When Xe (fcc, Fm-3m) is measured, the density is 3.77 g/cm³. Calculations on Xe (space group Im-3m) with HSE06+D3 (remark: doubtful: the cell may not be fully relaxed) yield a density of 2.995 g/cm³, a mean distance to the nearest neighbour of 4.556 Å, a lattice constant a of 5.261 Å and a shortest distance from Xe to another atom of 4.556 Å.